Simulation summary

We ran DFT (r2SCAN) on F-substituted O site in an a-HfO2 stack with TiN(001) electrodes on both sides and 5.2 more O per square nanometre (5.2 Å from the electrode's outer plane at interface 1, in the amorphous HfO2, at a site bonded to 3 Hf, 8.6×10¹³ per cm²) (remark: one site in one model; not checked against measurements) and found that its formation energy at the metal gate Fermi level, chemical potentials from F2 and O2 molecules is -1.03 eV. When an O vacancy in an orthorhombic-phase Hf0.5Zr0.5O2 stack with TiN(111) top and bottom electrodes and an additional 5.6 O atoms/nm² (7.1 Å from the electrode's outer plane at interface 1, in the orthorhombic Hf0.5Zr0.5O2, at a site bonded to 2 Hf + 1 Zr, 6.3×10¹³ per cm²) is calculated with hybrid DFT (HSE06) (remark: one site in one model; includes a false magnetism of the electrode; not checked against measurements), the E_form (E_F = electrode Fermi level, μ referenced to molecular O2) is 6.10 eV, the ΔE_scav for O from this site to an interstitial position in the bulk-like part of the electrode (< 0 favourable) is 7.18 eV, the reaction energy for O scavenging from this site by an existing N vacancy in the electrode (negative = exothermic) is 1.65 eV and the ΔE_seg of O from this site to the nearer interface (negative = favourable) is 1.71 eV. When interstitial hydrogen in a monoclinic HfO2(010) stack between W(110) electrodes (2.0 Å from the electrode's outer plane at interface 1, 9.4×10¹³ per cm²) is calculated with hybrid DFT (HSE06) (remark: one site in one model; not checked against measurements), the E_form (E_F = electrode Fermi level, μ referenced to molecular H2) is -0.92 eV. We ran DFT-PBEsol on an nitrogen vacancy in an O-excess (5.2 nm⁻²) stack of amorphous ZrO2 between TiN(001) electrodes (4.3 Å inside the electrode from interface 1, at a site bonded to 6 Ti, 8.6×10¹³ per cm²) (remark: one site in one model; not checked against measurements) and found that its E_form (E_F = electrode Fermi level, μ referenced to molecular N2) is 2.95 eV. We ran hybrid DFT (HSE06) on La doping on the Al site in an amorphous Al2O3 capacitor stack with Mo(110) electrodes on both sides (8.5 Å from the electrode's outer plane at interface 1, in the amorphous Al2O3, at a site bonded to 4 O, 8.9×10¹³ per cm²) (remark: one site in one model; includes a wider rearrangement of the stack; a hybrid's energy for a metal is a doubtful reference; not checked against measurements) and found that its formation energy at the electrode's Fermi level (against double hcp La and fcc Al) is -1.43 eV. When Si on Hf's site in a stack of amorphous HfO2 between Ti3AlC(001) electrodes (3.2 Å from the electrode's outer plane at interface 1, in the amorphous HfO2, at a site bonded to 1 Al + 5 O, 7.2×10¹³ per cm²) is calculated with hybrid DFT (HSE06) (remark: one site in one model; run without spin; a hybrid's energy for a metal is a doubtful reference; not checked against measurements), the defect formation energy (DFE) at the electrode E_F for Si and Hf(hcp) reservoirs is 3.46 eV.